Calculated properties

- Mg₄PAsI₂ (P2/m): GGA-PBEsol transverse speed of sound in a polycrystal 2.488 km/s, elastic Debye temperature 286.5 K